Calculated properties

Crystal & Space group & Case & Functional & Vacuum work function [eV] \\
\hline
monoclinic SnIrS4 & #12 & 2D sheet, 4 layers & HSE06+D3(BJ) & 6.76 \\
hexagonal CoTiGe & #186 & (10-10)-oriented surface, 10.3 Å film & HSE06 hybrid DFT & 4.75 \\
tetragonal Al4NiPtRu2 & #123 & (110)-oriented surface, 4.3 Å film & r²SCAN+rVV10 & 4.97 \\
AlCo2Ge2 & - & (0001)-oriented film, about 9 Å thick (on the ordered crystal's own axes), with Si for the outermost Ge & r2SCAN meta-GGA & 5.03 \\
monoclinic AlCoLa & #12 & (010)-oriented surface, 8.9 Å film & r2SCAN meta-GGA & 3.47 \\
tetragonal CuNiCo & #129 & (100)-oriented surface, 3.7 Å film & r2SCAN meta-GGA & 4.29 \\
Ag2ZrHf & - & (110)-oriented film, about 7 Å thick & HSE06 hybrid DFT & 4.17 \\
hexagonal ZrYB4 & #191 & (11-20)-oriented surface, 6.4 Å film & HSE06 hybrid DFT & 3.50 \\
tetragonal Fe3V2Ta & #123 & (110)-oriented surface, 9.9 Å film & DFT (PBEsol) & 4.68 \\
tetragonal Zn2Hf3 & #123 & (101)-oriented surface, 12.7 Å film & WC & 3.48 \\
Ti7Nb3 & - & (100) film, about 13 Å thick (on the ordered crystal's own axes) & r2SCAN meta-GGA & 3.60 \\
Ta4GaAlC2 & P-6m2 & (11-20) surface, 7.7 Å film & r2SCAN meta-GGA & 3.85 \\